Calculated properties

[r²SCAN+rVV10] K3Hg8In3 (Immm), (121)-oriented surface: specific surface energy = 0.50 J/m^2
[DFT (r2SCAN)] CaPd2Ge2 (I4/mmm), (103) surface: specific surface energy = 0.88 J/m^2
[DFT (r2SCAN)] Zr2Al3C4 (P63/mmc), (0001)-oriented surface: specific surface energy = 1.71 J/m^2
[optB86b-vdW] ZrTiTe4 (P2/m), (001) surface: specific surface energy = 0.23 J/m^2